formula  space group  method  computed band gap [eV]
O₄SrYb₂  Pnma, #62  HSE06  4.54
C₇H₁₆F₃NO₃S  P1̄, #2  HSE06  7.87
GaGeOSc₄  Cmcm, #63  r2SCAN  0.00
CuP₂Rb₅  P6₃/mmc, #194  r2SCAN+rVV10  0.35
C₃H₁₀ClN₃S  P1̄, #2  HSE06  5.87
Ce₃K₄MnSe₈  R3̄m, #166  r2SCAN+rVV10  0.00
Bi₂Na₃Te₆U  C2/m, #12  HSE06  1.61
Ba₂InSn  P2₁/m, #11  r2SCAN  0.21
Cu₂P₂Ti  P6₃/mmc, #194  HSE06  0.00
CaN₄Si₂Zn  I4̄, #82  r2SCAN  3.20
Cr₈Ir  I4/mmm, #139  r2SCAN  0.00
Sr4N2IF  R-3m  r2SCAN  1.99